Calculated properties

According to r²SCAN, Sc4As3Se in Cmmm (lattice fixed to that of Sc4Sb3Se) (remark: without LO-TO splitting) has a top zone-centre optical mode of 223 cm^-1.
According to HSE, AgPdY2 in P4/mmm (remark: without LO-TO splitting) has a top zone-centre optical mode of 169 cm^-1.
According to HSE, In2AuPd in P4/mmm (remark: without LO-TO splitting) has a top zone-centre optical mode of 149 cm^-1.
At the PET-OMAD-S (machine-learned potential) level, Al3Ga2P3Sb2 in Imm2 (remark: without LO-TO splitting) shows a top zone-centre optical mode of 419 cm^-1.